First-principles data

TiO2 in Fd-3m, #227 / r2SCANh / calculated smallest direct gap 4.663 eV; vs observed: TiO2 (anatase, I41/amd): smallest direct gap 3.5 eV
CdZnF4 in Cmmm, -3% uniaxial strain along [100], other dimensions held / GW (G0W0@PBE) / calculated smallest direct gap 6.188 eV
Na2PbO2 in C2/c, #15 / HSE06@PBE / calculated smallest direct gap 2.949 eV
YScIn2N4 in R-3m, #166, -1.5% uniaxial strain parallel to [11-20] / PBEsol0 / calculated smallest direct gap 3.600 eV